crystal, case, functional, remark, "Co–Cl distance in the transition state, breaking bond [Å]", "absolute value of the transition-state imaginary frequency, frozen slab [cm⁻¹]", total net Bader charge of the adsorbed species in the TS geometry [e], ZPE correction to the forward barrier [eV]
reaction Co(tmeda)Cl2* → Co(tmeda)Cl* + Cl* on Co/Si-terminated CoSi(100) precovered with 16.6 Si per nm², "1.56 nm² cell, tmeda: tetramethylethylenediamine", rev-vdW-DF2, the surface itself rearranges; the layer rearranges into a lower form than its reference, 2.53, 108, -0.71, -0.02